DFT results

compound; symmetry; system; method; result
monoclinic Sr₄ON₂; C2/m, monoclinic; -; r2SCAN; "density ρ 4.27 g/cm³; formation energy with respect to competing phases 68 meV/atom; energy of cohesion 4.07 eV/atom"
monoclinic MnMoO₆; Pc, monoclinic; without spin polarization; r2SCAN; "density ρ 4.33 g/cm³; energy of cohesion 4.71 eV/atom; electronic DOS g(EF) 0.425 per eV per atom"